Computed values

Cu4S3O in I-42m, #121, at 7.5 gigapascals; MS1; volume: 14.7 Å³/atom
YCoH6 in R-3m; HSE06; volume: 7.3 Å³/atom